Computed values

gas-phase reaction WCl5(OtBu) → WCl5 + OtBu by PBE0-D3(BJ) -> d(W-O) to the leaving ligand in the reactant 1.788 Å, Σ(Wiberg-Mayer bond orders) to the leaving ligand 1.22, relaxed force constant of the breaking bond 554 N/m, QTAIM charge of the leaving ligand in the reactant -0.29 e, electronic dissociation energy to unrelaxed fragments 416 kJ mol⁻¹
the gas-phase reaction WCl5(OH2) → WCl5 + H2O by PBE0-D3(BJ) -> d(W-O) to the leaving ligand in the reactant 2.248 Å, Σ(Wiberg-Mayer bond orders) to the leaving ligand 0.29, relaxed force constant of the breaking bond 84 N/m, QTAIM charge of the leaving ligand in the reactant 0.08 e, electronic dissociation energy to unrelaxed fragments 110 kJ mol⁻¹
gas-phase reaction WCl5(OH) → WCl5 + OH by PBE0-D3(BJ) -> d(W-O) to the leaving ligand in the reactant 1.848 Å, Σ(Wiberg-Mayer bond orders) to the leaving ligand 1.06, relaxed force constant of the breaking bond 384 N/m, QTAIM charge of the leaving ligand in the reactant -0.43 e, electronic dissociation energy to unrelaxed fragments 394 kJ mol⁻¹